First-principles data

## AuPb2 (space group I4/mcm)
r2SCAN results
central 80% width of the occupied Au d PDOS: 2.44 eV

## KRh2Te2 (space group I4/mmm), no spin
r²SCAN+rVV10 results
volume per atom: 24 Å^3/atom

## NaFe2F6 (space group P1)
PBE0 results
electronic band gap at the PBE0 level: 2.44 eV

## SrCa2Br6 (space group P321)
r²SCAN+rVV10 results
ρ_calc: 3.57 g/cc
energy relative to competing phases: 33 meV/atom
cohesive energy of the solid: 3.99 eV atom⁻¹

## CaCoMnO5 (space group P-1)
r²SCAN+U results
maximum local magnetic moment: 2.55 μB
μ0M: 0.00 T
FM stabilisation energy against the most favourable competing order: -20 meV per magnetic atom

## LuAgAl (space group P-62m)
r2SCAN results
total magnetic moment per atom: 0.0 μB/atom

## KInSn2 (space group P2_12_12_1)
r2SCAN results
volume per atom: 32 Å^3/atom

## CaZnSi (space group P6_3/mmc)
r2SCAN results
ρ_calc: 3.51 g/cc
cohesive energy of the solid: 3.27 eV atom⁻¹
DOS at EF: 0.14 per eV per atom